Calculations on Cr5NiPt2N2 [I4/mmm] with PET-OMat-S (machine-learned potential) yield an incompressibility of 148 GPa.
With DFT-PBEsol, we obtain for rhombohedral Al₄In₄NAs₇ [R3m, no. 160] (at 3 GPa) (remark: without LO-TO splitting) a highest phonon wavenumber at q = 0 (without LO–TO splitting) of 703 cm⁻¹.
With PBEsol+D3(BJ), we obtain for CaMgS2O8 [P-3m1] a computed VBM–CBM gap of 5.80 eV.
Calculations on tetragonal ZnSiBi₂ [I4̄2d, no. 122] with DFT-r2SCAN yield a density of states within about 0.2 eV of the Fermi energy of 0.024 states/eV per atom.
With PET-MAD-S 1.6 (machine-learned potential), we obtain for monoclinic Ti₂ZrHfN₂ [Pm, no. 6] a volume per atom of 13.9 A^3/atom.
With DFT-r2SCAN, we obtain for Ga4NP2As [Cm] a heat of formation of -0.39 eV per atom.
With DFT-r2SCAN, we obtain for trigonal LuY₂LaO₆ [P3m1, no. 156] (-1.5% (0001) biaxial strain) an ε_s of 20.0.
With PBEsol+DMFT, we obtain for tetragonal Al₆Rh₄ReMn [I4/mmm, no. 139] a maximum dynamically screened moment of a d shell in the paramagnetic state of 2.966 Bohr magnetons and a largest instantaneous d-shell magnetic moment of 3.223 Bohr magnetons.